SevenNet-l3i5 (machine-learned potential) predicts that TaSbS5 [I4mm, tetragonal] has an average volume per atom of 39.1 Å³ per atom.
DFT (PBE) gives RuNiAl2 [P4/mmm, tetragonal] (+3% (001) biaxial strain) an average volume per atom of 13.5 Å³ per atom.
PET-MAD-S 1.6 (machine-learned potential) gives Ge4Sn [I-4m2] an average volume per atom of 25.4 Å³ per atom.
rev-vdW-DF2 predicts that SbBN2 [Pmmn, orthorhombic] has an average volume per atom of 11.7 Å³ per atom.
PBE+D3(BJ) predicts that Zr2TiMoSe8 [P2/m, monoclinic] (ε_[010] = -1.5%, uniaxial) has an average volume per atom of 21.6 Å³ per atom.
PBE+D3(BJ) predicts that Cu2ZnSnO4 [P4mm, tetragonal] (external pressure of 1 GPa) has an average volume per atom of 13.2 Å³ per atom.
MEAM (force field) gives CoFe3 [P4/mmm, tetragonal] an average volume per atom of 11.7 Å³ per atom.
PET-OMat-S (machine-learned potential) gives Ag6TeSe5 [P3m1, trigonal] (ε_[0001] = +1.5%, uniaxial) an average volume per atom of 27.1 Å³ per atom.